DFT results

AlSCl in R3m by PET-MAD-S 1.6+D3(BJ) (machine-learned potential) → average volume per atom 23.0 Å³ per atom
monoclinic Zr3PdSi3 in C2/m, +3% biaxial strain in the (001) plane by DFT (PBEsol) → average volume per atom 17.6 Å³ per atom
LaZrPd6 in P4/mmm by MACE-MPA-0 (machine-learned potential) → average volume per atom 17.7 Å³ per atom
tetragonal BaLi2O2 in I4_1/amd by MACE-MPA-0 (machine-learned potential) → average volume per atom 16.3 Å³ per atom